Simulation summary

* Ti$_{6}$Ir$_{7}$Al$_{16}$ (Fm$\bar{3}$m), Cd$_\text{Al}$ defect (13-fold site), 1 of 16 replaced: r²SCAN+D3(BJ)-ATM+SOC energy of substitution 1.93 eV